Simulation summary

At the PET-MAD-S 1.6 (machine-learned potential) level, the point defect Ta(Sb) in famatinite Cu3SbS4 in I-42m, no. 121 (1 out of 4) shows a ΔE_sub of -2.7 eV. According to r²SCAN+rVV10, the neutral point defect V(Ti) (6-fold site) in BaTi2AlO6 in Cm, no. 8 (cell size N_atoms = 30) (remark: doubtful: the cell, or its vacuum, may be too small for this result) has a maximum atom-resolved spin moment of 0.465 Bohr magnetons. At the hybrid DFT (HSE06) level, the (110) surface of Cs2NaCrF6 in Fm-3m (6.1 Å film) shows a surface formation energy of 0.3 J/m². At the HSEsol level, a (111)-oriented surface of Zr2Ir6B in Fm-3m, no. 225 (18.6 Å thin film) shows a work function φ of 5.4 eV. According to MS-PBEl, Sn substituting for Al (8-fold site) in Ca3Ag2Al9 in C2/m (1 in 18) (remark: doubtful: it includes the strain energy of another functional's geometry) has a ΔE_sub of 0.0 eV. At the hybrid DFT (HSE06) level, a (010)-oriented surface of Cd2HgO3 in Imm2, no. 44 (16.2 Å thin film) shows a valence band maximum below the vacuum level of 6.3 eV. According to BEEF-vdW, the (110) surface of Ni5Ge in Cmme (8.1 Å film) has a work function φ of 5.2 eV. According to DFT (PBEsol), Ir2CoGe4 in C2/m, no. 12 has a heat of formation of -0.3 eV atom⁻¹. According to DFT (r2SCAN), Sr4Cu4BiSb3 in Imm2 has a Debye temperature derived from elastic moduli of 267.2 K. According to PET-OMat-S (machine-learned potential), Zr4MoGe3 in I4/mcm has a bulk modulus of 134 GPa. According to HISS, a (10-10)-oriented surface of CaNi2Ga in P6_3/mmc, no. 194 (10.6 Å thin film) has a calculated bandgap energy of 0.0 eV. According to DFT (r2SCAN), the point defect Hf(Al) (site 2 of 2) in monocalcium aluminate (CaAl2O4) in P2_1/m, no. 11 (1 out of 8) has a ΔE_sub of 3.1 eV. At the DFT (PBEsol) level, Fe substituting for Ni in CoNi2CuAl4 in R-3m (1 in 8) shows a ΔE_sub of 0.6 eV. According to hybrid DFT (HSE06), a (010)-oriented surface of Sr4Ca3Zn2 in C2/m, no. 12 (8.5 Å thin film) has a DOS near EF (about ±0.2 eV) of 0.974 states/eV per atom. At the SevenNet-0+D3(BJ) (machine-learned potential) level, an isolated sheet of HfSnS4 in P2_1/m, no. 11 (2-layer-thick film) shows a cleavage energy Ecl of 0.4 J/m². At the DFT (r2SCAN) level, the (11-20) surface of Pt2NiAg in R-3m (6.8 Å film) shows a surface formation energy of 1.8 J/m². According to revTPSS, a (010)-oriented surface of HgSbTeI in Cm, no. 8 (4.2 Å thin film) has a valence band maximum below the vacuum level of 5.2 eV. According to hybrid DFT (HSE06), a thin film exposing the (101) face of PtGaSi (thickness: approx. 10 Å, indexing: ordered cell, substitution: Al for outermost Ga) has a calculated bandgap energy of 0.0 eV. At the MACE-MPA-0 (machine-learned potential) level, LaYCu4O8 in I-4 shows a bulk modulus of 144 GPa. According to PET-OMat-S (machine-learned potential), the (111) surface of Y6In2N in Fm-3m (22.1 Å film) has a surface formation energy of 0.9 J/m². At the hybrid DFT (HSE06) level, Al7P4Sb3 in R3, no. 146 shows a calculated maximum bandgap in the neighbourhood of the Fermi energy of 1.878 eV and a calculated HOMO-LUMO energy gap ΔEHL of 1.878 eV. According to DFT (PBEsol), Ag2PbBr4 in C2/m has a me* of 0.43 mₑ. At the vdW-DF3-opt2 level, the (010) surface of Nb2WRuO8 in Cmmm (6.9 Å film) shows a work function φ of 5.2 eV. According to DFT (r2SCAN), the neutral point defect Ti(Ta) in TiTaCo2 in P4/mmm, no. 123 (32-atom simulation cell, with respect to the elemental phases) has an E_form of -0.2 eV. According to PBEsol+DMFT, a thin film exposing the (100) face of RhPdAs (thickness: approx. 8 Å, indexing: ordered cell, substitution: Ir for outermost Rh) has a largest paramagnetic-state d-shell local moment at long times of 0.044 Bohr magnetons, a largest instantaneous d-electron local moment of 1.197 Bohr magnetons and a m*/m_band of 1.036. According to HSE06+D3(BJ), an isolated sheet of Sn4PtS5Se5 in Cm, no. 8 (1L) has a calculated bandgap energy of 1.8 eV. According to vdW-DF-cx, a (0001)-oriented surface of VMo4 in R-3m, no. 166 (17.9 Å thin film) (remark: doubtful: it includes the strain energy of another functional's geometry) has a surface formation energy of 3.7 J/m². According to TM, Ta substituting for Sc in Heusler ScPd2Sn in Fm-3m (1 in 8) has a DOS near EF (about ±0.4 eV) of 0.452 states/eV per atom. At the DFT (r2SCAN) level, the neutral point defect Ir(Ga) in Ir7Ga in Fm-3m, no. 225 (Ga-rich limit, 32-atom supercell) shows an E_form of 0.7 eV. At the DFT (PBEsol) level, a thin film exposing the (100) face of Ca2Ni2Ge (thickness: approx. 9 Å, indexing: ordered cell, substitution: Ba for outermost Ca) shows a mean NN distance of 2.497 Å, an out-of-plane distance between the outermost atoms of 8.448 Å and a nearest-neighbour distance from a substitution site to the rest of the slab of 2.801 Å. According to hybrid DFT (HSE06), the point defect Ge(Ga) (site 1 of 2) in In4Ga2PAs5 in Pm, no. 6 (12.5% Ge-doped) has a calculated maximum bandgap in the neighbourhood of the Fermi energy of 0.453 eV and a calculated HOMO-LUMO energy gap ΔEHL of 0.000 eV. At the hybrid DFT (HSE06) level, the neutral point defect Hf(Nb) in HfTaNb in P3m1, no. 156 (cell size N_atoms = 27) shows a DOS near EF (about ±0.4 eV) of 0.944 states/eV per atom.